Simulation summary

gas-phase dissociation SnCl2(thf) → SnCl2 + THF, thf: tetrahydrofuran by ωB97M-V//ωB97X-D3(BJ) (remark: not checked against measurements) → BDE(0 K) 0.90 eV
dissociation of ScCl3(C2H4) into ScCl2(C2H4) and Cl in the gas phase by PBE0-D3(BJ)//ωB97X-D3(BJ) (remark: not checked against measurements) → BDE(0 K) 4.37 eV
gas-phase dissociation Sn(NMe2) → Sn + NMe2 by ωB97M-V//ωB97X-D3(BJ) (remark: not checked against measurements; an atom's spin-orbit lowering may be too small) → BDE(0 K) 2.47 eV
dissociation of LaBr2(NH2) into LaBr(NH2) and Br in the gas phase by CCSD(T)//ωB97X-D3(BJ) (remark: not checked against measurements) → BDE(0 K) 4.72 eV
gas-phase dissociation c-C4H3F5 → C4H2F5 (SMILES FC1[CH]C(F)(F)C1(F)F) + H, parent molecule: 1,1,2,2,3-pentafluorocyclobutane by PBE0-D3(BJ)//ωB97X-D3(BJ) (remark: not checked against measurements) → BDE(0 K) 4.23 eV
gas-phase dissociation YCl3(NHMe2) → YCl2(NHMe2) + Cl by ωB97M-V//ωB97X-D3(BJ) (remark: not checked against measurements) → BDE(0 K) 5.80 eV
Ag(C2H4) → Ag + C2H4 (gas phase) by B2GP-PLYP-D3(BJ)//ωB97X-D3(BJ) (remark: not checked against measurements) → BDE(0 K) 0.12 eV
gas-phase dissociation TaF4(SMe) → TaF3(SMe) + F by PBE0-D3(BJ)//ωB97X-D3(BJ) (remark: not checked against measurements) → BDE(0 K) 5.81 eV
gas-phase dissociation GeMe3(OCH2CF3) → GeMe2(OCH2CF3) + CH3 by B2GP-PLYP-D3(BJ)//ωB97X-D3(BJ) (remark: not checked against measurements) → BDE(0 K) 3.39 eV
gas-phase dissociation Ta(NtBu)(NMe2)3 → Ta(NtBu)(NMe2)2 + NMe2 by B2GP-PLYP-D3(BJ)//ωB97X-D3(BJ) (remark: not checked against measurements) → BDE(0 K) 4.12 eV
gas-phase dissociation InCl2(NEt2) → InCl(NEt2) + Cl by r2SCAN-D4//ωB97X-D3(BJ) (remark: not checked against measurements) → BDE(0 K) 3.56 eV
the gas-phase dissociation RuBr(CO)2 → RuBr(CO) + CO by ωB97M-V//ωB97X-D3(BJ) (remark: not checked against measurements; a ground state's spin is unsure) → BDE(0 K) 1.97 eV
gas-phase BH2(SiH3) fragmentation yielding BH2 and SiH3 by r2SCAN-D4//ωB97X-D3(BJ) (remark: not checked against measurements) → BDE(0 K) 3.40 eV
gas-phase dissociation tBu-dad → (CH3)3CNCHCHNC(CH2)(CH3)2 + H, parent molecule: 1,4-di-tert-butyl-1,4-diazabutadiene by PBE0-D3(BJ)//ωB97X-D3(BJ) (remark: not checked against measurements) → BDE(0 K) 4.18 eV
gas-phase dissociation Nb(NtBu)(NEt2)2 → Nb(NEt2)2 + NtBu by PBE0-D3(BJ)//ωB97X-D3(BJ) (remark: not checked against measurements) → BDE(0 K) 5.14 eV
gas-phase dissociation 1,3-C4H6 → CH2CHCHCH + H, parent molecule: 1,3-butadiene by ωB97M-V//ωB97X-D3(BJ) (remark: not checked against measurements) → BDE(0 K) 4.76 eV
the gas-phase dissociation TaO2F → TaOF + O by r2SCAN-D4//ωB97X-D3(BJ) (remark: not checked against measurements) → BDE(0 K) 6.94 eV
gas-phase Al(NCO)2 fragmentation yielding Al(NCO) and NCO by r2SCAN-D4//ωB97X-D3(BJ) (remark: not checked against measurements) → BDE(0 K) 3.46 eV
gas-phase dissociation WOCl4(OMe2) → WOCl3(OMe2) + Cl by r2SCAN-D4//ωB97X-D3(BJ) (remark: not checked against measurements) → BDE(0 K) 2.85 eV
gas-phase dissociation InCl(NEt2) → In(NEt2) + Cl by r2SCAN-D4//ωB97X-D3(BJ) (remark: not checked against measurements) → BDE(0 K) 2.64 eV
the gas-phase dissociation WFCl2 → WFCl + Cl by ωB97M-V//ωB97X-D3(BJ) (remark: not checked against measurements; includes a large, rough spin-orbit shift; a ground state's spin is unsure) → BDE(0 K) 4.07 eV
dissociation of SiClBrI2 into SiClI2 and Br in the gas phase by r2SCAN-D4//ωB97X-D3(BJ) (remark: not checked against measurements) → BDE(0 K) 3.57 eV
gas-phase RuO2(OH)2 fragmentation yielding RuO2(OH) and OH by PBE0-D3(BJ)//ωB97X-D3(BJ) (remark: not checked against measurements) → BDE(0 K) 2.77 eV
gas-phase dissociation PH2Me → PHMe + H by B2GP-PLYP-D3(BJ)//ωB97X-D3(BJ) (remark: not checked against measurements) → BDE(0 K) 3.33 eV
gas-phase dissociation SiF2(NEtMe) → SiF2 + NEtMe by CCSD(T)//ωB97X-D3(BJ) (remark: not checked against measurements) → BDE(0 K) 2.03 eV
the gas-phase dissociation HfEt(NMe2) → HfEt + NMe2 by B2GP-PLYP-D3(BJ)//ωB97X-D3(BJ) (remark: not checked against measurements; the spin-orbit correction may lower a closed shell slightly too much) → BDE(0 K) 4.12 eV
dissociation of Si(CF3)F into Si(CF3) and F in the gas phase by B2GP-PLYP-D3(BJ)//ωB97X-D3(BJ) (remark: not checked against measurements) → BDE(0 K) 6.20 eV
the gas-phase dissociation ZrCl3(NHMe) → ZrCl2(NHMe) + Cl by CCSD(T)//ωB97X-D3(BJ) (remark: not checked against measurements) → BDE(0 K) 4.99 eV
the gas-phase dissociation PH2(NCO) → PH(NCO) + H by B2GP-PLYP-D3(BJ)//ωB97X-D3(BJ) (remark: not checked against measurements) → BDE(0 K) 3.14 eV
the gas-phase dissociation AlBr3(SMe2) → AlBr2(SMe2) + Br by B2GP-PLYP-D3(BJ)//ωB97X-D3(BJ) (remark: not checked against measurements) → BDE(0 K) 4.49 eV
gas-phase dissociation Mo(NtBu)2Cl2 → Mo(NtBu)Cl2 + NtBu by ωB97M-V//ωB97X-D3(BJ) (remark: not checked against measurements; the double hybrid and the other functionals disagree) → BDE(0 K) 4.18 eV
dissociation of TiHF2 into TiHF and F in the gas phase by ωB97M-V//ωB97X-D3(BJ) (remark: not checked against measurements) → BDE(0 K) 6.33 eV